{"compound": "trigonal TaNb₄VC₃", "space_group": "P3m1", "method": "PET-OMat-S (machine-learned potential)", "elastic stiffness c44 [GPa]": 63.14, "Poisson's ratio ν_H in the Hill approximation": 0.324, "polycrystalline longitudinal sound velocity [km s⁻¹]": 6.168, "isotropic aggregate V_S [km s⁻¹]": 3.150, "θ_D^el [K]": 439.1}
{"compound": "hexagonal NaBeBi", "space_group": "P6₃/mmc", "method": "LDA", "cell volume per atom [Å³/atom]": 23}
{"compound": "tetragonal TiNbMo₆", "space_group": "P4/mmm", "method": "rev-vdW-DF2", "calculated VBM–CBM gap [eV]": 0.0}
{"compound": "rhombohedral KAsF₆", "space_group": "R3̄", "system": "uniaxial [0001] strain of +1.5%", "method": "r²SCAN", "mean strain normal to the load axis [%]": -0.357}
{"compound": "trigonal Cr₂MoRh₉", "space_group": "P3̄m1", "method": "r²SCAN", "unit-cell parameter a [Å]": 5.376, "cell parameter along the c axis [Å]": 6.584, "mass density [g/cc]": 11.35, "average nearest-neighbor distance [Å]": 2.674}
{"compound": "orthorhombic Rb₂PdF₂I₂", "space_group": "Pmm2", "method": "RS-DDH", "calculated VBM–CBM gap [eV]": 2.9}
{"compound": "RuLiZn2", "space_group": "Fm-3m", "method": "r²SCAN", "cell volume per atom [Å³/atom]": 13}
{"compound": "tetragonal YScNb₂Ge₂", "space_group": "P4mm", "method": "r²SCAN", "unit-cell parameter a [Å]": 3.978, "cell parameter along the c axis [Å]": 7.644, "mass density [g/cc]": 6.383, "average nearest-neighbor distance [Å]": 2.823}